{"compound": "TiAl3-type NbGa3", "system": "+1.5% (001) biaxial strain", "method": "PBEsol", "strain along the (001) plane normal [%]": -0.634}
{"compound": "Hf2Au", "space_group": "I4/mmm", "system": "+1.6% (001) biaxial strain", "method": "PBEsol", "strain along the (001) plane normal [%]": -2.158}
{"compound": "α-beryllium sulfate", "system": "+1.2% (001) biaxial strain", "method": "PBEsol", "strain along the (001) plane normal [%]": -0.660}
{"compound": "lanthanum fluorosulfide (LaSF)", "space_group": "P4/nmm", "system": "+3% (001) biaxial strain", "method": "PBEsol", "strain along the (001) plane normal [%]": -3.139}
{"compound": "Sc2InN3", "space_group": "I4/mmm", "system": "+0.75% biaxial strain in the (001) plane", "method": "PBEsol", "strain along the (001) plane normal [%]": -0.537}
{"compound": "Na2PtH4", "space_group": "I4/mmm", "system": "+2% (001) biaxial strain", "method": "PBEsol", "strain along the (001) plane normal [%]": -1.052}
{"compound": "GaBAs2", "space_group": "P-4m2", "system": "-2.4% (001) biaxial strain", "method": "r2SCAN", "strain along the (001) plane normal [%]": 1.468}
{"compound": "SnGeSi4", "space_group": "I-4m2", "system": "+1.5% (001) biaxial strain", "method": "PBEsol", "strain along the (001) plane normal [%]": -1.235}
{"compound": "ordered Sc0.5In0.5N", "space_group": "P4/mmm", "system": "-3% (001) biaxial strain", "method": "PBEsol", "strain along the (001) plane normal [%]": 2.624}
{"compound": "rorisite (CaFCl)", "space_group": "P4/nmm", "system": "-3% biaxial strain in the (001) plane", "method": "PBEsol", "strain along the (001) plane normal [%]": 4.929}
{"compound": "NbSiAs", "space_group": "P4/nmm", "system": "+2% (001) biaxial strain", "method": "PBEsol", "strain along the (001) plane normal [%]": -1.053}
{"compound": "InBN2", "space_group": "P-4m2", "system": "-1% (001) biaxial strain", "method": "PBEsol", "strain along the (001) plane normal [%]": 0.711}
{"compound": "beta-tin", "space_group": "I4_1/amd", "system": "+2% (001) biaxial strain", "method": "PBEsol", "strain along the (001) plane normal [%]": -1.254}
{"compound": "β-cristobalite silica", "space_group": "I-42d", "system": "+1% (001) biaxial strain", "method": "PBEsol", "strain along the (001) plane normal [%]": -0.357}
{"compound": "D022 titanium trialuminide", "system": "+0.75% (001) biaxial strain", "method": "PBEsol", "strain along the (001) plane normal [%]": -0.303}
{"compound": "lead titanate (PbTiO3)", "space_group": "P4mm", "system": "+3% (001) biaxial strain", "method": "PBEsol", "strain along the (001) plane normal [%]": -5.212}